Computed values

With rVV10, we obtain for PdSeS (P2₁/c, monoclinic) a computed energy of the lowest unoccupied state relative to the highest occupied state of 0.000 eV. With LDA, we obtain for a sheet of FeS (P4/nmm) (3 layers) (remark: doubtful) a vacuum work function of 5.09 eV. With PBEsol, we obtain for an In_Sn center (site 2 of 2) in PbSn₂C₃ (P3m1, trigonal) (on 1 of 8 sublattice sites) an energy of substitution of 0.97 eV. Calculations on a Bi_Se center (site 4 of 4) in WHf₃Se₈ (Pmm2, orthorhombic) (on 1 of 16 sublattice sites) with r2SCAN+rVV10 yield a D(E) averaged from about 0.4 eV below to about 0.4 eV above E_F of 0.451 states/eV per atom. Calculations on the (100) face of GaAl₂PAs₂ (Imm2, orthorhombic) (8.0 Å thin film) with LDA yield an electron affinity χ of 4.26 eV. Calculations on the (11-20) surface of TlBiSeTe (R3m) (8.7 Å film) with PBE yield a computed E_g of 0.88 eV. Calculations on the (010) face of ZnSiPAs (Cc, monoclinic) (3.9 Å thin film) with r2SCAN yield an ionization energy of 5.84 eV. Calculations on the (010) surface of monoclinic Cu2GeS3 (Cc) (11.1 Å film) with PBEsol yield an ionization energy of 5.07 eV. With r2SCAN, we obtain for Hf substituting for La in LaYO3 (P-3m1) (1 in 6) a computed widest band gap in the vicinity of the Fermi level of 4.148 eV and a computed energy of the lowest unoccupied state relative to the highest occupied state of 0.000 eV. With PBEsol, we obtain for a S_Sb center (next to 4 Ga) in In₂Ga₂PSb₃ (R3m, rhombohedral) (doped with 16.7% sulfur) an a-axis length of 4.352 Å, a lattice constant c of 41.44 Å, an average bond length at the dopant site (4 nearest neighbors) of 2.494 Å and a relative change in mean atomic volume of -2.926 %. Calculations on the (110) face of SnPb₂S₃ (I4/mmm, tetragonal) (6.0 Å thin film) with PBE yield a surface energy of 0.08 J m⁻². Calculations on CoPtSi₄ (R3̄m, rhombohedral) with MACE-MPA-0 (machine-learned potential) yield a compression modulus of 164 GPa.